Relaxed structures from a DFT study of Ga on Mg's site next to a vacancy of O in MgO (Fm-3m)

They can include metastable forms and reference structures, such as a clean host or a free molecule. Learned potentials proposed many of the starting structures, and made any amorphous part.

A periodic cell (GaMg79O79, charge +1), relaxed in HSE06:
159
Lattice="4.2019 8.4039 -8.4039 8.4039 8.4039 4.2019 8.4039 -8.4039 4.2019" pbc="T T T"
Mg 4.201 6.304 -6.313
O 6.301 6.303 -6.311
Mg 6.3 8.404 -6.315
O 8.403 2.101 -4.202
Mg 10.49 2.118 -4.194
O 12.605 2.104 -4.198
Mg 4.201 4.205 -4.205
O 6.3 4.205 -4.202
Mg 8.4 4.206 -4.203
O 10.506 4.205 -4.202
Mg 12.605 4.234 -4.193
O 4.202 6.316 -4.215
Mg 6.301 6.303 -4.21
O 8.401 6.304 -4.206
Mg 10.502 6.309 -4.204
O 12.605 6.31 -4.2
O 6.288 8.404 -4.219
Mg 8.401 8.404 -4.216
O 10.504 8.404 -4.205
O 8.401 10.504 -4.206
Mg 10.502 10.5 -4.204
O 12.605 10.498 -4.2
O 10.506 12.603 -4.202
Mg 12.605 12.574 -4.193
O 12.605 14.705 -4.198
O 12.605 0.001 -2.232
Mg 6.307 0 -2.098
O 8.405 0 -2.105
Mg 10.506 0 -2.111
O 2.087 2.09 -2.091
Mg 4.214 2.111 -2.099
O 6.305 2.105 -2.1
Mg 8.403 2.102 -2.1
O 10.506 2.103 -2.107
Mg 12.605 2.101 -2.111
O 14.704 2.102 -2.109
O 4.202 4.207 -2.101
Mg 6.303 4.206 -2.101
O 8.404 4.209 -2.097
Mg 10.504 4.206 -2.099
O 12.603 4.205 -2.102
Mg 14.704 4.204 -2.099
O 6.306 6.31 -2.099
Mg 8.402 6.297 -2.115
O 10.498 6.309 -2.095
Mg 12.603 6.307 -2.096
O 14.703 6.304 -2.098
Mg 16.795 6.297 -2.098
O 8.4 8.404 -2.121
Mg 10.511 8.404 -2.115
O 12.598 8.404 -2.093
Mg 14.699 8.404 -2.1
O 16.797 8.404 -2.095
Mg 8.402 10.512 -2.115
O 10.498 10.499 -2.095
Mg 12.603 10.502 -2.096
O 14.703 10.505 -2.098
Mg 16.795 10.512 -2.098
Mg 10.504 12.603 -2.099
O 12.603 12.604 -2.102
Mg 14.704 12.604 -2.099
Mg 8.403 8.404 -0.102
O 10.502 -4.204 0.004
Mg 6.308 -2.102 0
O 8.407 -2.099 -0.002
Mg 10.506 -2.099 -0.005
O 2.101 0 0.003
Mg 4.232 0 0.008
O 6.309 0 -0.001
Mg 8.408 0 -0.004
O 10.52 0 -0.015
Mg 12.604 0 0.006
Mg 2.115 2.118 0.007
O 4.203 2.102 -0.003
Mg 6.308 2.102 0
O 8.407 2.1 -0.002
Mg 10.506 2.1 -0.005
O 12.606 2.089 -0.013
Mg 14.705 2.102 -0.008
Mg 4.205 4.208 0.001
O 6.308 4.208 0.004
Mg 8.405 4.192 -0.003
O 10.502 4.205 0.004
Mg 12.605 4.2 -0.003
O 14.704 4.2 0
Mg 16.804 4.199 -0.001
Mg 6.303 6.304 0.005
O 8.403 6.33 0.028
Mg 10.505 6.302 0.005
O 12.599 6.306 0.006
Mg 14.703 6.3 0.002
O 16.807 6.304 0
Mg 18.894 6.287 0.008
O 10.476 8.404 0.029
Mg 12.613 8.404 0
O 14.702 8.404 0.003
Mg 16.778 8.404 0.009
O 18.908 8.404 0.004
Mg 10.505 10.506 0.005
O 12.599 10.502 0.006
Mg 14.703 10.509 0.002
Mg 6.296 -4.189 2.102
O 8.405 -4.189 2.105
Mg 10.512 -4.187 2.102
Mg 4.202 -2.1 2.1
O 6.303 -2.099 2.099
Mg 8.406 -2.091 2.099
O 10.509 -2.096 2.099
Mg 12.608 -2.098 2.101
O 4.2 0 2.094
Mg 6.308 0 2.1
O 8.409 0 2.097
Mg 10.506 0 2.1
O 12.612 0 2.105
Mg 14.698 0 2.086
Mg 4.202 2.101 2.1
O 6.303 2.1 2.099
Mg 8.406 2.092 2.099
O 10.509 2.097 2.099
Mg 12.608 2.099 2.101
O 14.71 2.094 2.103
O 4.203 4.205 2.1
Mg 6.296 4.189 2.102
O 8.405 4.19 2.105
Mg 10.512 4.187 2.102
O 12.605 4.198 2.101
Mg 14.707 4.199 2.101
O 16.808 4.196 2.105
Mg 8.404 6.225 2.11
O 6.317 6.316 2.111
O 10.491 6.315 2.111
Mg 12.617 6.294 2.103
O 14.709 6.3 2.102
Mg 16.807 6.302 2.102
O 18.91 6.302 2.095
Mg 10.58 8.404 2.11
O 12.615 8.404 2.106
Ga 8.403 8.404 3.99
O 10.503 -4.198 4.2
Mg 10.505 -2.095 4.203
O 12.611 -2.095 4.207
Mg 8.405 0 4.2
O 10.505 0 4.204
Mg 12.596 0 4.2
O 14.734 0 4.23
Mg 10.505 2.096 4.203
O 12.611 2.096 4.207
Mg 14.707 2.101 4.207
O 16.807 2.074 4.23
O 10.503 4.199 4.2
Mg 12.609 4.197 4.203
O 14.712 4.196 4.206
Mg 16.809 4.213 4.199
Mg 10.519 6.287 4.209
O 12.607 6.303 4.199
Mg 14.631 0 6.312
O 14.72 2.088 6.313
Mg 16.808 2.179 6.312
O 12.607 4.2 6.302

A periodic cell (GaMg79O79, net moment 1 μB), relaxed in HSE06:
159
Lattice="4.2019 8.4039 -8.4039 8.4039 8.4039 4.2019 8.4039 -8.4039 4.2019" pbc="T T T"
O 8.403 4.202 -6.302
Mg 4.2 6.302 -6.301
O 6.301 6.299 -6.302
Mg 8.402 6.296 -6.299
Mg 6.298 8.392 -6.306
O 8.403 8.385 -6.297
O 8.403 2.102 -4.2
Mg 10.5 2.096 -4.203
O 12.592 2.089 -4.202
O 2.102 4.202 -4.2
Mg 4.204 4.202 -4.203
O 6.305 4.202 -4.2
Mg 8.402 4.202 -4.198
O 10.499 4.202 -4.205
Mg 12.567 4.202 -4.213
O 4.203 6.305 -4.201
Mg 6.3 6.301 -4.198
O 8.403 6.302 -4.2
Mg 10.5 6.308 -4.203
O 12.592 6.315 -4.202
O 6.303 8.405 -4.206
Mg 8.402 8.395 -4.196
O 10.502 8.409 -4.205
O 8.403 10.496 -4.198
Mg 10.501 10.508 -4.203
O 10.513 12.606 -4.197
Mg 12.612 12.606 -4.195
O 8.404 0 -2.101
Mg 10.504 -0.003 -2.101
O 12.606 -0.001 -2.102
O 2.099 2.098 -2.099
Mg 4.203 2.103 -2.09
O 6.305 2.098 -2.1
Mg 8.405 2.102 -2.099
O 10.504 2.097 -2.103
Mg 12.596 2.096 -2.106
O 14.715 2.108 -2.11
O 4.203 4.202 -2.112
Mg 6.3 4.202 -2.089
O 8.418 4.202 -2.109
Mg 10.502 4.202 -2.104
O 12.588 4.202 -2.098
Mg 14.65 4.202 -2.108
O 6.305 6.306 -2.1
Mg 8.405 6.302 -2.099
O 10.504 6.307 -2.103
Mg 12.596 6.308 -2.106
O 14.715 6.296 -2.11
O 8.404 8.404 -2.101
Mg 10.504 8.407 -2.101
O 12.606 8.405 -2.101
Mg 14.702 8.415 -2.104
O 16.807 8.423 -2.095
Mg 8.405 10.499 -2.094
O 10.505 10.506 -2.1
Mg 12.604 10.506 -2.099
O 14.704 10.509 -2.1
Mg 16.806 10.512 -2.097
Mg 10.511 12.606 -2.092
O 12.607 12.606 -2.098
Mg 14.707 12.606 -2.097
Mg 6.307 -2.106 0
O 8.407 -2.103 0
Mg 10.508 -2.102 0.005
O 2.09 -0.015 0
Mg 4.202 -0.041 -0.01
O 6.313 -0.015 0
Mg 8.408 -0.003 0
O 10.507 -0.003 -0.001
Mg 12.607 -0.001 0
O 4.202 1.985 -0.016
Mg 2.093 2.092 -0.009
Mg 6.31 2.092 -0.008
O 8.416 2.091 0.001
Mg 10.509 2.095 -0.002
O 12.608 2.103 -0.008
Mg 14.709 2.103 -0.003
O 6.415 4.202 -0.016
Mg 8.441 4.202 -0.008
O 10.51 4.202 0
Mg 12.598 4.202 0.001
O 14.697 4.202 0.001
Mg 6.31 6.312 -0.008
O 8.416 6.313 0.001
Mg 10.509 6.309 -0.002
O 12.608 6.301 -0.008
Mg 14.709 6.301 -0.003
O 16.807 6.312 0.004
Mg 18.905 6.3 -0.001
Mg 8.408 8.407 0
O 10.507 8.407 -0.001
Mg 12.607 8.405 0
O 14.707 8.403 -0.004
Mg 16.806 8.413 0.006
O 18.906 8.399 -0.003
Mg 10.508 10.506 0.005
O 12.607 10.503 0.001
Mg 14.704 10.507 0.004
Mg 16.807 4.202 0.051
Ga 4.203 4.202 0.217
Mg 6.299 -4.202 2.096
O 8.389 -4.202 2.089
Mg 10.509 -4.202 2.112
O 6.3 -2.103 2.1
Mg 8.403 -2.103 2.101
O 10.503 -2.098 2.103
Mg 12.606 -2.103 2.112
Mg 6.306 -0.01 2.097
O 8.402 0.002 2.1
Mg 10.508 0.002 2.101
O 12.607 0.017 2.089
Mg 14.705 0.004 2.1
Mg 4.202 2.043 2.096
O 6.294 2.109 2.093
Mg 8.413 2.097 2.097
O 10.507 2.103 2.099
Mg 12.607 2.105 2.094
O 14.709 2.105 2.099
Mg 6.359 4.202 2.098
O 8.42 4.202 2.108
Mg 10.509 4.202 2.104
O 12.604 4.202 2.1
Mg 14.701 4.202 2.106
O 16.808 4.202 2.107
O 6.294 6.295 2.093
Mg 8.413 6.307 2.097
O 10.507 6.301 2.099
Mg 12.607 6.299 2.094
O 14.709 6.299 2.099
Mg 16.809 6.309 2.108
O 18.908 6.301 2.102
O 8.402 8.402 2.1
Mg 10.508 8.402 2.101
O 12.607 8.387 2.089
Mg 14.705 8.4 2.1
O 10.388 -4.202 4.185
Mg 10.497 -2.092 4.193
O 12.606 -1.985 4.186
Mg 8.4 0.005 4.2
O 10.494 0.015 4.202
Mg 12.606 0.041 4.192
O 14.717 0.015 4.202
O 8.399 2.104 4.199
Mg 10.5 2.106 4.201
O 12.605 2.111 4.201
Mg 14.711 2.106 4.201
O 16.811 2.103 4.202
O 10.505 4.202 4.205
Mg 12.604 4.202 4.202
O 14.704 4.202 4.199
Mg 16.81 4.202 4.206
O 8.399 6.3 4.199
Mg 10.5 6.298 4.201
O 12.605 6.293 4.201
Mg 8.4 8.399 4.2
Mg 12.605 -2.043 6.298
Mg 14.71 0.01 6.299
O 14.704 2.103 6.302
Mg 16.807 2.103 6.303

A periodic cell (GaMg79O79, charge -1), relaxed in HSE06:
159
Lattice="4.2019 8.4039 -8.4039 8.4039 8.4039 4.2019 8.4039 -8.4039 4.2019" pbc="T T T"
Mg 4.199 6.31 -6.307
O 6.303 6.298 -6.306
Mg 8.402 6.295 -6.293
Mg 6.3 8.394 -6.305
O 8.403 8.371 -6.282
Mg 4.203 4.202 -4.255
O 8.403 2.104 -4.195
Mg 10.498 2.093 -4.2
O 12.579 2.082 -4.202
O 6.326 4.202 -4.223
Mg 8.4 4.202 -4.193
O 10.493 4.202 -4.205
Mg 12.544 4.202 -4.208
O 4.203 6.322 -4.225
Mg 6.295 6.296 -4.197
O 8.403 6.3 -4.195
Mg 10.498 6.311 -4.2
O 12.579 6.322 -4.202
O 6.301 8.4 -4.201
Mg 8.399 8.393 -4.193
O 10.502 8.405 -4.202
O 8.401 10.472 -4.18
Mg 10.497 10.508 -4.204
O 10.533 12.606 -4.18
Mg 12.61 12.606 -4.196
O 4.203 4.202 -2.3
Mg 6.297 0 -2.096
O 8.403 0.006 -2.096
Mg 10.502 -0.003 -2.1
O 12.602 0.001 -2.103
O 2.101 2.101 -2.097
Mg 4.202 2.126 -2.079
O 6.304 2.1 -2.095
Mg 8.401 2.107 -2.091
O 10.502 2.098 -2.099
Mg 12.598 2.098 -2.107
O 14.698 2.092 -2.103
Mg 6.277 4.202 -2.077
O 8.425 4.202 -2.111
Mg 10.501 4.202 -2.1
O 12.574 4.202 -2.083
Mg 14.668 4.202 -2.104
O 6.303 6.304 -2.095
Mg 8.401 6.297 -2.091
O 10.502 6.307 -2.099
Mg 12.598 6.306 -2.107
O 14.698 6.312 -2.103
O 8.403 8.398 -2.096
Mg 10.502 8.407 -2.1
O 12.602 8.403 -2.103
Mg 14.704 8.414 -2.104
O 16.807 8.437 -2.08
Mg 8.404 10.501 -2.099
O 10.504 10.502 -2.103
Mg 12.603 10.498 -2.106
O 14.707 10.51 -2.104
Mg 16.806 10.513 -2.091
Mg 10.499 12.606 -2.105
O 12.612 12.606 -2.109
Mg 14.714 12.606 -2.101
Mg 6.313 -2.107 -0.001
O 8.409 -2.104 -0.001
Mg 10.513 -2.108 0.002
Mg 4.202 -0.063 -0.003
O 2.081 -0.026 0.001
O 6.323 -0.028 0.002
Mg 8.409 -0.005 0.003
O 10.507 -0.006 0.001
Mg 12.607 -0.004 0.001
O 4.202 1.896 0.007
Mg 2.104 2.104 0.001
Mg 6.299 2.102 0.003
O 8.429 2.081 0.005
Mg 10.51 2.089 0.001
O 12.603 2.1 -0.005
Mg 14.71 2.103 -0.002
O 6.504 4.202 0.009
Mg 8.462 4.202 0.002
O 10.513 4.202 0.007
Mg 12.596 4.202 0.001
O 14.671 4.202 0.02
Mg 16.804 4.202 -0.009
Mg 6.299 6.302 0.003
O 8.429 6.323 0.005
Mg 10.51 6.315 0.001
O 12.603 6.304 -0.005
Mg 14.71 6.301 -0.002
O 16.804 6.336 0.022
Mg 18.901 6.3 -0.002
Mg 8.408 8.409 0.003
O 10.507 8.41 0.001
Mg 12.607 8.408 0.001
O 14.705 8.407 0
Mg 16.803 8.415 0.009
O 18.906 8.403 0
Mg 10.513 10.512 0.002
O 12.607 10.486 -0.023
Mg 14.699 10.512 0.005
Ga 4.201 4.202 0.178
O 4.207 -4.202 2.098
Mg 6.3 -4.202 2.093
O 8.382 -4.202 2.081
Mg 10.532 -4.202 2.121
O 6.3 -2.107 2.101
Mg 8.407 -2.108 2.105
O 10.505 -2.101 2.105
Mg 12.606 -2.126 2.123
Mg 6.304 -0.01 2.098
O 8.407 -0.004 2.102
Mg 10.512 -0.003 2.106
O 12.606 0.023 2.085
Mg 14.701 0 2.106
Mg 4.201 2.061 2.1
O 6.31 2.091 2.1
Mg 8.411 2.097 2.098
O 10.509 2.103 2.103
Mg 12.608 2.105 2.092
O 14.705 2.104 2.103
Mg 6.338 4.202 2.101
O 8.433 4.202 2.124
Mg 10.51 4.202 2.11
O 12.599 4.202 2.105
Mg 14.705 4.202 2.099
O 16.802 4.202 2.092
O 6.31 6.313 2.1
Mg 8.411 6.307 2.098
O 10.509 6.301 2.103
Mg 12.608 6.299 2.092
O 14.705 6.3 2.103
Mg 16.807 6.307 2.103
O 18.907 6.306 2.099
O 8.407 8.408 2.102
Mg 10.512 8.407 2.106
O 12.606 8.381 2.085
O 10.299 -4.202 4.207
Mg 10.508 -2.104 4.203
O 12.606 -1.895 4.209
Mg 8.399 0.001 4.2
O 10.485 0.026 4.203
O 14.727 0.028 4.204
Mg 12.606 0.063 4.199
O 8.401 2.101 4.201
Mg 10.497 2.105 4.202
O 12.606 2.117 4.202
Mg 14.717 2.108 4.201
O 16.813 2.104 4.201
O 10.509 4.202 4.208
Mg 12.607 4.202 4.201
O 14.705 4.202 4.195
Mg 16.814 4.202 4.2
O 18.891 4.202 4.177
O 8.401 6.303 4.201
Mg 10.497 6.299 4.202
O 12.606 6.287 4.202
Mg 12.605 -2.061 6.302
Mg 14.708 0.01 6.3
O 14.704 2.107 6.303
Mg 16.811 2.108 6.307
Mg 16.803 -0.001 8.402

A periodic cell (GaMg79O79, charge +1), relaxed in DD-r2SCAN (33.3% exact exchange):
159
Lattice="4.1658 8.3316 -8.3316 8.3316 8.3316 4.1658 8.3316 -8.3316 4.1658" pbc="T T T"
Mg 4.164 6.25 -6.257
O 6.246 6.249 -6.256
Mg 6.245 8.332 -6.259
O 8.331 2.082 -4.166
Mg 10.399 2.099 -4.157
O 12.496 2.076 -4.162
Mg 4.165 4.168 -4.168
O 6.246 4.168 -4.165
Mg 8.327 4.169 -4.166
O 10.416 4.168 -4.166
Mg 12.496 4.195 -4.157
Mg 6.247 6.248 -4.172
O 8.328 6.249 -4.17
O 4.165 6.26 -4.178
Mg 10.412 6.254 -4.167
O 12.496 6.255 -4.163
O 6.235 8.332 -4.182
Mg 8.329 8.332 -4.179
O 10.413 8.332 -4.168
O 8.328 10.414 -4.17
Mg 10.412 10.41 -4.167
O 12.496 10.409 -4.163
O 10.416 12.496 -4.166
Mg 12.496 12.468 -4.157
O 12.496 14.587 -4.162
O 12.496 0 -2.209
Mg 6.252 0 -2.08
O 8.334 0 -2.087
Mg 10.416 0 -2.091
O 2.07 2.072 -2.073
Mg 4.176 2.092 -2.081
O 6.25 2.086 -2.082
Mg 8.33 2.084 -2.081
O 10.415 2.084 -2.088
Mg 12.496 2.082 -2.091
O 14.577 2.083 -2.09
O 4.165 4.17 -2.083
Mg 6.248 4.169 -2.082
O 8.331 4.172 -2.079
Mg 10.414 4.169 -2.08
O 12.494 4.167 -2.085
Mg 14.578 4.168 -2.081
Mg 8.33 6.242 -2.096
O 14.576 6.249 -2.08
Mg 16.651 6.242 -2.08
O 6.251 6.255 -2.08
O 10.408 6.254 -2.077
Mg 12.495 6.252 -2.079
O 8.327 8.332 -2.102
Mg 10.42 8.332 -2.095
O 12.49 8.332 -2.075
Mg 14.572 8.332 -2.081
O 16.653 8.332 -2.076
Mg 8.33 10.421 -2.096
O 10.408 10.409 -2.077
Mg 12.495 10.412 -2.079
O 14.576 10.414 -2.08
Mg 16.651 10.421 -2.08
Mg 10.414 12.494 -2.08
O 12.494 12.496 -2.085
Mg 14.578 12.496 -2.081
Mg 8.33 8.332 -0.098
O 10.411 -4.168 0.004
Mg 6.253 -2.084 0.001
O 8.334 -2.082 -0.001
Mg 10.415 -2.081 -0.003
O 2.074 0 0.003
Mg 4.192 0 0.008
O 6.254 0 -0.001
Mg 8.335 0 -0.003
O 10.428 0 -0.013
Mg 12.495 0 0.003
Mg 2.097 2.099 0.007
O 4.165 2.082 -0.002
Mg 6.253 2.084 0.001
O 8.334 2.082 -0.001
Mg 10.415 2.081 -0.003
O 12.497 2.072 -0.012
Mg 14.578 2.083 -0.007
Mg 4.168 4.171 0.002
O 6.253 4.171 0.004
Mg 8.332 4.156 -0.003
O 10.411 4.169 0.004
Mg 12.496 4.164 -0.002
O 14.577 4.164 0.001
Mg 16.659 4.163 0
Mg 6.247 6.248 0.005
Mg 10.414 6.247 0.005
Mg 14.576 6.246 0.003
Mg 18.731 6.233 0.009
O 8.331 6.274 0.026
O 12.491 6.251 0.006
O 16.663 6.25 0
O 10.386 8.332 0.027
Mg 12.504 8.332 0
O 14.575 8.332 0.003
Mg 16.636 8.332 0.009
O 18.754 8.332 0.004
Mg 10.414 10.416 0.005
O 12.491 10.412 0.006
Mg 14.576 10.418 0.003
Mg 6.242 -4.154 2.085
O 8.332 -4.155 2.088
Mg 10.421 -4.152 2.084
Mg 4.166 -2.083 2.083
O 6.248 -2.081 2.082
Mg 8.333 -2.074 2.082
O 10.418 -2.079 2.082
Mg 12.498 -2.08 2.083
O 4.163 0 2.076
Mg 6.253 0 2.082
O 8.336 0 2.08
Mg 10.415 0 2.082
O 12.502 0 2.087
Mg 14.571 0 2.069
Mg 4.166 2.083 2.083
O 6.248 2.081 2.082
Mg 8.333 2.074 2.082
O 10.418 2.079 2.082
Mg 12.498 2.08 2.083
O 14.582 2.077 2.086
Mg 6.242 4.154 2.085
O 8.332 4.155 2.088
Mg 10.421 4.152 2.084
O 12.497 4.162 2.083
Mg 14.58 4.163 2.083
O 16.663 4.16 2.087
Mg 8.331 6.174 2.091
Mg 12.508 6.24 2.085
O 14.581 6.246 2.084
Mg 16.662 6.248 2.085
O 18.747 6.248 2.078
O 6.26 6.261 2.093
O 10.402 6.259 2.093
Mg 10.486 8.332 2.091
O 12.505 8.332 2.089
Ga 8.33 8.332 3.954
O 10.411 -4.163 4.165
Mg 10.414 -2.078 4.167
O 12.501 -2.078 4.171
Mg 8.332 0 4.165
O 10.414 0 4.168
Mg 12.488 0 4.164
O 14.605 0 4.193
Mg 10.414 2.078 4.167
O 12.501 2.078 4.171
Mg 14.579 2.083 4.17
O 16.662 2.057 4.192
O 10.411 4.163 4.165
Mg 12.5 4.161 4.167
O 14.584 4.16 4.17
Mg 16.663 4.175 4.163
Mg 10.428 6.232 4.173
O 12.497 6.249 4.164
O 12.497 -4.164 6.249
O 12.497 4.164 6.249
Mg 14.507 0 6.257
O 14.592 2.071 6.259
Mg 16.663 2.157 6.257

A periodic cell (GaMg79O79, net moment 1 μB), relaxed in DD-r2SCAN (33.3% exact exchange):
159
Lattice="4.1658 8.3316 -8.3316 8.3316 8.3316 4.1658 8.3316 -8.3316 4.1658" pbc="T T T"
Mg 6.246 8.324 -6.251
O 8.328 4.166 -6.245
Mg 4.164 6.247 -6.245
O 6.246 6.245 -6.246
Mg 8.329 6.244 -6.245
O 8.33 8.319 -6.245
O 8.33 2.083 -4.164
Mg 10.41 2.078 -4.167
O 12.485 2.072 -4.167
O 2.089 4.166 -4.155
Mg 4.168 4.166 -4.16
O 6.245 4.166 -4.156
Mg 8.331 4.166 -4.163
O 10.409 4.166 -4.17
Mg 12.462 4.166 -4.176
O 4.167 6.245 -4.157
Mg 6.248 6.249 -4.161
O 8.33 6.248 -4.164
Mg 10.41 6.254 -4.167
O 12.485 6.26 -4.167
O 6.248 8.333 -4.169
Mg 8.33 8.326 -4.161
O 10.412 8.336 -4.168
Mg 12.492 8.337 -4.167
O 8.331 10.399 -4.152
Mg 10.409 10.42 -4.164
O 12.493 10.417 -4.167
Mg 12.501 12.497 -4.159
O 12.493 14.577 -4.167
Mg 12.492 16.657 -4.167
O 10.43 12.497 -4.15
O 8.332 0.002 -2.08
Mg 10.414 -0.002 -2.082
O 12.498 -0.002 -2.082
O 2.079 2.078 -2.083
Mg 4.166 2.072 -2.074
O 6.251 2.079 -2.084
Mg 8.334 2.083 -2.082
O 10.415 2.08 -2.085
Mg 12.491 2.08 -2.088
O 14.588 2.091 -2.094
Mg 6.258 4.166 -2.074
O 8.347 4.166 -2.093
Mg 10.414 4.166 -2.086
O 12.486 4.166 -2.083
Mg 14.544 4.166 -2.092
Mg 8.334 6.249 -2.082
O 14.588 6.241 -2.094
O 6.251 6.253 -2.084
O 10.415 6.252 -2.085
Mg 12.491 6.252 -2.088
O 8.332 8.33 -2.08
Mg 10.414 8.334 -2.082
O 12.498 8.333 -2.082
Mg 14.578 8.339 -2.085
O 16.661 8.344 -2.079
Mg 8.332 10.408 -2.074
O 10.416 10.416 -2.077
Mg 12.496 10.416 -2.079
O 14.577 10.418 -2.08
Mg 16.66 10.419 -2.079
Mg 10.422 12.497 -2.071
O 12.501 12.497 -2.074
Mg 14.579 12.497 -2.077
O 4.166 4.166 -2.029
Mg 6.251 -2.087 0.001
O 8.334 -2.084 0.002
Mg 10.416 -2.082 0.006
O 2.072 -0.014 0
Mg 4.165 -0.037 -0.008
O 6.257 -0.013 0
Mg 8.335 -0.002 0.001
O 10.417 -0.001 0
Mg 12.499 0.002 0
O 4.165 1.976 -0.03
Mg 2.073 2.073 -0.011
Mg 6.257 2.073 -0.011
O 8.343 2.075 0.001
Mg 10.418 2.078 -0.002
O 12.499 2.085 -0.007
Mg 14.584 2.087 -0.001
O 6.352 4.166 -0.03
Mg 8.365 4.166 -0.007
O 10.419 4.166 -0.001
Mg 12.492 4.166 0
O 14.564 4.166 0.012
O 12.499 6.247 -0.007
Mg 14.584 6.244 -0.001
Mg 18.741 6.244 0.001
Mg 6.257 6.259 -0.011
O 8.343 6.257 0.001
Mg 10.418 6.253 -0.002
O 16.662 6.265 0.014
Mg 8.335 8.334 0.001
O 10.417 8.333 0
Mg 12.499 8.329 0
O 14.579 8.33 -0.003
Mg 16.662 8.337 0.005
O 18.743 8.327 -0.002
Mg 10.416 10.414 0.006
O 12.498 10.418 0.009
Mg 14.579 10.414 0.005
Mg 16.663 4.166 0.054
Ga 4.166 4.166 0.165
Mg 6.243 -4.166 2.079
O 8.314 -4.166 2.071
Mg 10.405 -4.166 2.092
O 6.245 -2.084 2.083
Mg 8.327 -2.082 2.083
O 10.411 -2.078 2.082
Mg 12.497 -2.072 2.092
Mg 6.248 -0.006 2.08
O 8.328 0.004 2.082
Mg 10.415 0.005 2.082
O 12.497 0.019 2.071
Mg 14.58 0.005 2.082
Mg 4.165 2.046 2.076
O 6.239 2.092 2.073
Mg 8.336 2.082 2.08
O 10.415 2.086 2.082
Mg 12.497 2.088 2.077
O 14.581 2.087 2.085
Mg 6.283 4.166 2.077
O 8.341 4.166 2.088
Mg 10.416 4.166 2.086
O 12.492 4.166 2.085
Mg 14.573 4.166 2.09
O 16.665 4.166 2.095
O 6.239 6.24 2.073
Mg 8.336 6.249 2.08
O 10.415 6.245 2.082
Mg 12.497 6.243 2.077
O 14.581 6.245 2.085
O 18.747 6.248 2.089
Mg 16.664 6.255 2.092
O 8.328 8.328 2.082
Mg 10.415 8.327 2.082
O 12.497 8.313 2.071
Mg 14.58 8.326 2.082
O 10.306 -4.166 4.134
O 12.497 -1.975 4.135
Mg 10.405 -2.073 4.155
O 10.404 0.014 4.166
Mg 12.496 0.037 4.158
O 14.588 0.013 4.166
Mg 10.409 2.088 4.166
O 12.495 2.092 4.166
Mg 14.583 2.087 4.166
O 16.665 2.084 4.168
O 10.412 4.166 4.17
Mg 12.493 4.166 4.167
O 14.576 4.166 4.165
Mg 16.663 4.166 4.17
Mg 10.409 6.244 4.166
O 12.495 6.24 4.166
Mg 12.496 -2.046 6.242
Mg 14.58 0.006 6.246
O 14.576 2.084 6.248
Mg 16.659 2.082 6.249
